Simulation summary

formula; system; method; average nearest-neighbor distance ⟨d_NN⟩ [Å]; shortest Pt–neighbor distance in the first coordination shell [Å]; maximum distance from Pt to its first-shell neighbors [Å]
moncheite (platinum ditelluride); +2.25% [11̄00]/[112̄0] shear strain; r2SCAN; 2.696; 2.696; 2.717